## wurtzite AlN (space group #186), Hg_Al defect, charge 0, spin 1/2, about C3v symmetry, nucleus: Al with 4 N at 1.87 to 1.89 Å, 1.89 Å from the atom with the most spin, mean of 3 alike
DD-PBE0 on HSE06 geometries results
remark: the isotropic part lacks core polarization
isotropic component of the aluminum-27 hyperfine interaction: -20.3 MHz
²⁷Al anisotropic hyperfine constant b (A∥ = a + 2b): 0.64 MHz

## alpha-Al₂O₃ (space group #167), (F_O + Ge_Al) complex, charge +1, spin 1/2, about C1 symmetry, nucleus: Al with 6 O at 1.86 to 1.97 Å, 3.55 Å from the atom with the most spin
PBEsol on HSE06 geometries results
remark: this charge is never the stable one; the isotropic part lacks core polarization
isotropic component of the aluminum-27 hyperfine interaction: 9.51 MHz
²⁷Al anisotropic hyperfine constant b (A∥ = a + 2b): 0.92 MHz